First-principles data

According to r²SCAN+rVV10, NaAuBr<sub>4</sub> (space group P2<sub>1</sub>/c) has an average Bader volume of Na of 9.7 Å³, an average Bader volume of Au of 21.4 Å³ and an average Bader volume of Br of 35.3 Å³.
At the r²SCAN+U level, CsCuBrF2 (space group Cmcm) shows an average Bader volume of Cs of 34.2 Å³, an average Bader volume of Cu of 11.4 Å³, an average Bader volume of Br of 32.5 Å³ and an average Bader volume of F of 15.4 Å³.
According to r²SCAN+rVV10, Sb3TeAt7 (space group P3m1) has an average Bader volume of Sb of 25.5 Å³, an average Bader volume of Te of 41.8 Å³ and an average Bader volume of At of 48.6 Å³.
At the r2SCAN level, MgPt<sub>2</sub>In<sub>2</sub> (space group Pmmn) shows an average Bader volume of Mg of 5.9 Å³, an average Bader volume of Pt of 26.5 Å³ and an average Bader volume of In of 19.3 Å³.
According to r2SCAN, Ti4Nb2In3N3 (space group C2/c) has an average Bader volume of Ti of 10.2 Å³, an average Bader volume of Nb of 15.3 Å³, an average Bader volume of In of 23.6 Å³ and an average Bader volume of N of 11.2 Å³.
According to r²SCAN+rVV10, BaAg<sub>2</sub>SiSe<sub>2</sub>S<sub>2</sub> (space group C2) has an average Bader volume of Ag of 21.5 Å³, an average Bader volume of Ba of 26.4 Å³, an average Bader volume of Si of 6.8 Å³, an average Bader volume of Se of 30.7 Å³ and an average Bader volume of S of 28.1 Å³.
According to r2SCAN, LaAg (space group Cmcm) has an average Bader volume of La of 27.1 Å³ and an average Bader volume of Ag of 30.3 Å³.
According to r²SCAN+rVV10, Na<sub>3</sub>AsSe<sub>4</sub> (space group I-43m) has an average Bader volume of Na of 10.1 Å³, an average Bader volume of As of 17.0 Å³ and an average Bader volume of Se of 36.8 Å³.
At the r2SCAN level, Pd<sub>6</sub>PtGe<sub>2</sub> (space group R-3m) shows an average Bader volume of Pd of 16.1 Å³, an average Bader volume of Pt of 16.9 Å³ and an average Bader volume of Ge of 12.7 Å³.
At the r²SCAN+rVV10 level, silver tetrathiotungstate (space group I-42m) shows an average Bader volume of Ag of 21.2 Å³, an average Bader volume of W of 14.2 Å³ and an average Bader volume of S of 27.6 Å³.
At the r²SCAN+rVV10 level, RbYSe<sub>2</sub> (space group R-3m) shows an average Bader volume of Rb of 28.0 Å³, an average Bader volume of Y of 15.4 Å³ and an average Bader volume of Se of 38.6 Å³.
According to r2SCAN, LaPdSi<sub>3</sub> (space group I4mm) has an average Bader volume of La of 20.8 Å³, an average Bader volume of Pd of 20.5 Å³ and an average Bader volume of Si of 16.9 Å³.